| formula | space group | system | functional | average volume per atom [Å³/atom] |
|---|---|---|---|---|
| YZn4Ga2 | Cmmm | at 5 GPa | HSE12s | 16.6 |